Simulation summary

transition-state theory with Eckart tunneling on ωB97M-V//ωB97X-D3(BJ) run on homogeneous gas reaction in which Ni(PF₃)₃ oxidatively adds HCl to afford NiHCl(PF₃)₃ (remark: this method missed its lab check on rates; may be far slower at low pressure) finished: log10 P_rxn (per collision, T = 100 °C, high-pressure limit) = -5.9, log10 P_rxn (per collision, T = 200 °C, high-pressure limit) = -5.6, log10 P_rxn (per collision, T = 300 °C, high-pressure limit) = -5.3, log10 P_rxn (per collision, T = 400 °C, high-pressure limit) = -5.1
scalar-relativistic Hartree-Fock run on isolated Cd⁰–Ta⁰ atom pair, collision: head-on, energy: CM frame, electronic state: lowest found (remark: not checked against measurements) finished: distance of closest approach at 300 eV = 0.969 angstrom, distance of closest approach at 1000 eV = 0.731 angstrom, distance of closest approach at 3000 eV = 0.538 angstrom
r2SCAN ΔSCF on r2SCAN+rVV10 geometries run on α-cristobalite SiO₂(101) slab with single (Q3) silanols at a coverage of 4.9 nm⁻², N atom (in C6H19N3Sb; bonded to 2 C and Sb) of reacted Sb(NMe2)3 (turned into C6H19N3Sb (with H from the slab, on O)), θ = 0.61 nm⁻² (remark: its lab check passed, but had no case like this; other products may be lower; less sure, as electrons probably drifted into a level that the hole pulls down) finished: N 1s XPS peak position on a binding-energy scale zeroed at the adsorbate-free surface's vacuum level and calibrated with one measured line = 403.28 eV
ωB97M-V//ωB97X-D3(BJ) run on CF₃ elimination from gaseous SeH(CF₃)⁺ yielding SeH⁺ (remark: not checked against measurements) finished: energy of dissociation at 0 K = 2.56 eV